| crystal | symmetry | method | alloy formation enthalpy from the Cm parent compounds GaAl<sub>4</sub>BAs<sub>6</sub> and GaIn<sub>4</sub>BAs<sub>6</sub> [meV per atom] |
|---|---|---|---|
| GaAl<sub>3</sub>InBAs<sub>6</sub> | Cm | r2SCANh+SOC | 18.91 |